First-principles data

LDA run on pyrite-type RuTe2, 3 GPa finished: density of states N(E) averaged over approximately EF ± 0.4 eV = 0.581 states/eV per atom, isotropic shear modulus μ (Hill approximation) = 86.21 GPa, VRH-averaged elastic modulus E = 217.9 GPa, C11 = 308.1 GPa, C12 = 76.64 GPa, C44 = 70.69 GPa
HSE06+D3(BJ) run on AlGaSnI6 (space group R3), +0.5% uniaxial strain along [1-100] finished: cell volume per atom = 38.4 Å^3/atom
sX-LDA run on Ag2HgGeSe2Te2 (space group No. 42), uniaxial ε_[100] = +3%, ε⊥ = 0 finished: calculated Eg = 0.21 eV
r2SCAN run on Mg2In3GaO8 (space group No. 166), -2.4% equibiaxial strain in (11-20) finished: lattice strain perpendicular to the (11-20) planes = 2.116 %
PBEsol run on Ba3SrAu2O4Br2 (space group Cm) (remark: without LO-TO splitting) finished: highest phonon wavenumber at q = 0 (without LO–TO splitting) = 590 cm^-1
LDA run on PtAg4Sn (space group No. 12) (remark: doubtful) finished: density of states N(E) averaged over approximately EF ± 0.2 eV = 0.303 states/eV per atom
r2SCAN+D3(BJ) run on HfSSe (space group P3m1), at 1 GPa finished: lowest zone-center optical phonon frequency (negative if imaginary) = 21.62 cm^-1
HSE06 run on Au2InAlS2Se2 (space group No. 1) finished: lowest zone-center optical phonon frequency (negative if imaginary) = 44.01 cm^-1
TASK run on LaBiO2I2 (space group No. 99) finished: hole eff. mass (directional harmonic avg.) = 0.773 m_e
MACE-MPA-0 (machine-learned potential) run on AgInSe2 (space group No. 166) finished: formation enthalpy = -0.35 eV/atom [expt.: AgInSe2 (I-42d): formation enthalpy -241.8 kJ/mol, or -0.6265 eV/atom]
SevenNet-0+D3(BJ) (machine-learned potential) run on C4S6 (space group No. 14) finished: formation enthalpy = 0.17 eV/atom
PBEsol run on Hf2In2N (space group No. 166) finished: C33 = 229.5 GPa, C44 = 47.86 GPa, Voigt-Reuss-Hill Poisson ratio ν_VRH = 0.275, vL (polycrystal) = 4.334 km/s, vt (polycrystal) = 2.417 km/s, Debye temperature from elastic constants = 304.3 K
HSE06 run on Cd2Ag3 (space group Immm), -4.5% uniaxial strain along [001] finished: density of states N(E) averaged over approximately EF ± 0.2 eV = 0.241 states/eV per atom, E(ε) − E(0) = 9.904 meV/atom, axial stress under uniaxial loading (tensile positive) = -3.764 GPa
LDA run on TiRhPdCu (space group No. 47) finished: density of states N(E) averaged over approximately EF ± 0.2 eV = 0.234 states/eV per atom, avg. Fermi velocity vF = 3.529 10⁵ m/s
PBEsol run on In2CCl2 (space group No. 164) finished: density of states N(E) averaged over approximately EF ± 0.2 eV = 0.072 states/eV per atom, isotropic shear modulus μ (Hill approximation) = 12.86 GPa, VRH-averaged elastic modulus E = 32.08 GPa, C11 = 127.4 GPa, C12 = 37.24 GPa, C13 = 1.29 GPa
HSE06 run on Pb2CdS3 (space group No. 63) finished: cell volume per atom = 24.7 Å^3/atom
r2SCAN run on GeO (space group I4/m) finished: calculated Eg (direct) = 2.111 eV
r2SCAN-L run on Pd9AlIn2 (space group No. 71) finished: density of states N(E) averaged over approximately EF ± 0.4 eV = 0.492 states/eV per atom, ΔH_mix relative to Pd3In (I4/mmm) and Pd3Al (I4/mmm) = -0.051 meV/atom
PBEsol run on Ru2RhPt (space group No. 10) finished: lowest zone-center optical phonon frequency (negative if imaginary) = 110.4 cm^-1, EPC constant λ = 0.522, electron mean free path λ (300 K) = 5.011 nm
HISS run on CsK2TlCl4 (space group No. 10), +2.4% equibiaxial strain in (001) finished: calculated Eg (direct) = 5.583 eV, E(ε) − E(0) = 2.646 meV/atom, direction-averaged in-plane stress σip (positive for tension) = 0.501 GPa
PBEsol run on CsInO2 (space group No. 166) finished: isotropic shear modulus μ (Hill approximation) = 44.33 GPa, VRH-averaged elastic modulus E = 114.8 GPa, C11 = 173.7 GPa, C12 = 73.12 GPa, C13 = 44.59 GPa
LDA run on anti-CdI2-type Ta2C finished: density of states N(E) averaged over approximately EF ± 0.2 eV = 0.249 states/eV per atom
PBEsol run on Mg2AgInSe4 (space group No. 121) finished: Debye temperature from elastic constants = 198.1 K
r2SCAN run on Zn2PbO4 (space group Fd-3m), on the lattice of Ni2PbO4 finished: mean nearest-neighbour distance = 2.064 angstrom, mean distance between the zinc site and the 6 closest atoms = 2.069 angstrom
PBEsol run on Hg2Zn2Se3Te (space group No. 115) finished: formation enthalpy = -0.38 eV/atom
HLE16 run on AuZrPO5 (space group No. 15) finished: calculated Eg = 3.22 eV
PBEsol run on AuTaO3 (space group R-3c) (remark: without LO-TO splitting) finished: highest phonon wavenumber at q = 0 (without LO–TO splitting) = 850 cm^-1
HSE06 run on PdMn3B2 (space group No. 42) finished: formation enthalpy = -0.04 eV/atom
HSE06 run on Ba3Au2Zn2As4 (space group P-3m1), +3% uniaxial strain along [1-100] finished: cell volume per atom = 26.7 Å^3/atom
PBEsol run on AlZn2SbSO5 (space group No. 1) (remark: doubtful) finished: total (electronic + ionic) dielectric constant = 16.3
TM run on Y2Al (space group No. 140), lattice fixed to that of Y2Ga finished: density of states N(E) averaged over approximately EF ± 0.2 eV = 1.407 states/eV per atom
optB88-vdW run on Ag5Cu (space group No. 123) finished: formation enthalpy = 0.03 eV/atom